[scalar-relativistic r2SCAN] isolated neutral N–V diatomic system, lowest-energy electronic solution found: highest occupied orbital energy (0.1 Å apart) = -4.64 eV, highest occupied orbital energy (0.125 Å apart) = -4.79 eV, highest occupied orbital energy (0.15 Å apart) = -4.93 eV, highest occupied orbital energy (0.2 Å apart) = -5.10 eV, highest occupied orbital energy (0.25 Å apart) = -5.20 eV, highest occupied orbital energy (0.3 Å apart) = -3.99 eV
[HSE06 on r2SCAN geometries] non-crystalline In-Zn oxide of metal composition In:Zn = 1:5, In atom (bonded to 5 O; 3.96 Å from the defect) at interstitial H (charge +1; as a hydroxyl; nearest metals Zn at 2.4 Å, Zn at 2.5 Å, Zn at 2.5 Å, Zn at 2.6 Å and Zn at 2.7 Å) (remark: such values missed their lab check, which had only other elements; a learned potential made the glass; includes a lasting rearrangement of the glass): quadrupole coupling C_Q of ¹¹⁵In = -256 MHz
[one-shot HSE06 on r2SCAN+rVV10 orbitals and geometries] a free-standing (-101) film of 8 cation layers cut from monoclinic (P21/c) ZrO2, with 5 H2O taken up on each face per 35 Å² cell (remark: this method missed its lab check; some molecules are loosely bound and turn easily; sensitive to the arrangement of H; the k-mesh can miss a band edge): ionisation energy (from the bulk band edge, mean of both faces) = 6.97 eV
[DFT-HSE06] Au adsorbed on free-standing monolayer 1T-SnS₂ (remark: such sites, shapes and spins missed their lab check): net spin moment (charge +2) = 1 μB, distance from the Au atom to its nearest neighbour, S (charge +2) = 2.31 Å, height of the Au atom above the sheet's outer atomic plane (charge +2) = 0.47 Å, Bader charge of the Au atom (charge +2) = 0.26 e, net spin moment (charge +1) = 0.0 μB, distance from the Au atom to its nearest neighbour, S (charge +1) = 2.30 Å
[transition-state theory on r2SCAN+rVV10 (no better than guessing on published processes)] Ru(0001), with a full layer of H in fcc hollows versus amorphous HfO2 with 6.7 OH per nm², initial uptake of MoO2Cl2 after the inhibitor (dimethylamino)trimethylsilane (100 Pa; a layer with a one-molecule gap in each cell wherever it stays), at 10 Pa precursor (remark: this method missed its lab check on sticking probabilities; first steps on ideal surfaces, not a film's selectivity; one patch of a glass that a learned potential made; the limits are for a further step that takes 1 s or no time; this approach missed its lab check on selectivity): lower limit of log10 of the uptake rate on H-covered Ru over that on HfO2 (250 °C) = -14.4, upper limit of log10 of the uptake rate on H-covered Ru over that on HfO2 (250 °C) = -9.6
[RPBE ΔSCF on r2SCAN+rVV10 geometries] bare, unpassivated NiSi(010) (space group No. 62, Pnma setting, b shortest), C atom (bonded to 3 H and Pt; C-Pt 2.11 Å) of intact adsorbed Pt(MeCp)Me3, adsorbate coverage of 0.89 per nm² (remark: not checked against measurements; the thin slab distorts; the surface is metastable, as it has a lower form; partly dissociated, with a bond stretched by over 18%; at best metastable, as a reacted form is lower; a charge-transfer final state, so the main line may lie higher): core-level C 1s binding-energy shift (relative to C bonded to 3 H and Pt in gaseous Pt(MeCp)Me3, after adding the adsorbate-free surface's work function) = -1.52 eV
[DFT-r2SCAN] amorphous In-Ga-Zn oxide (In:Ga:Zn = 3:1:1), O atom (bonded to 3 In; 2.94 Å from the defect) at interstitial H (charge +1; as a hydroxyl; nearest metals In at 2.6 Å, In at 2.6 Å, In at 3.0 Å, Ga at 3.2 Å and In at 3.8 Å) (remark: such values missed their lab check; a learned potential made the glass): quadrupole coupling C_Q of ¹⁷O = 4.88 MHz, field-gradient asymmetry η = 0.28
[r2SCAN+rVV10] non-crystalline TiO₂ with 4.1 surface OH groups per square nanometer, MoCl5 adsorbed on a full inhibitor layer of ethanol (bound by EtOH + OH* → C2H5O* + H2O; 4.1 per nm²), cell footprint 1.46 nm² (remark: one patch of a glass that a learned potential made): shortest distance from the molecule's Cl to the surface's Ti = 2.58 Å